RPBE ΔSCF on r²SCAN+rVV10 geometries gives a surface Mo atom (bonded to O and 10 Mo, and to C of the adsorbate; 1.1 Å below the adsorbate-free surface's top heavy atom; one of 2 alike) beside the adsorbed product of the step InMe3 → InMe2* + Me* on Mo(110), with half a layer of O in threefold hollows (2×1) (coverage 0.89 per nm²) (remark: its lab check passed, but had no case like this; the product may have lower forms) a core-level Mo 3d5/2 binding energy (from the Fermi level, calibrated to one measured line) of 228.06 eV and a core-level Mo 3d5/2 binding-energy shift (relative to the substrate's own line) of 0.16 eV.